## O interstitial near the amorphous HfO2/amorphous InGaZn4O7 interface, in InGaZn4O7 (amorphous), d = 5.1 Å from interface 2, bonded neighbours 2 Ga + 2 Zn and 2 Ga + 2 Zn in charge states 0 and -2, respectively
HSE06 hybrid DFT results
remark: one site in one model; the defect moves or rebonds away from this site
net spin moment (charge state -2): 0.00 μB
length of the O atom's shortest bond, to Ga (charge state -2): 1.931 Å
intrinsic atomic orbital (IAO) charge of the O atom (charge state -2): -0.98 e

## monoclinic HfO2 in P21/c, Cu on Hf's site, charge -2, 1 unpaired electron, Cu relaxed off the site, no free-carrier scattering, 1e20 defects/cm³, averaged over directions
PBEsol (partly with r2SCAN force constants) + T-matrix and Boltzmann transport results
remark: the same calculation in r2SCAN missed its lab check on dopants that give free carriers; the defect's scattering is probably a little low; leaves out scattering by the defect's spin or reorientation; the host's anharmonic force constants fit less well than usual
lattice thermal conductivity at 300 K (with only the defect's force-constant change): 9.72 W/(m K)